| crystal | symmetry | system | theory | result |
|---|---|---|---|---|
| WRe3ON7H4 | Pm | scheme: MBD-FI, parts: layers | HSE06+TS (on r2SCAN+rVV10's structures) | exfoliation energy in HSE06+TS 149.3 meV/Å² |
| La27BiAs26 | Pm-3m | - | r2SCAN+rVV10 | energy of formation -1.43 eV per atom |
| tantalum molybdenum tin nitride TaMo2SnN | P4/nmm, #129 | - | r2SCAN meta-GGA | net moment 0.00 μB per atom |
| zirconium molybdenum carbide ZrMoC2 | P6_3/mmc, #194 | - | r2SCAN meta-GGA | bulk modulus 294 GPa |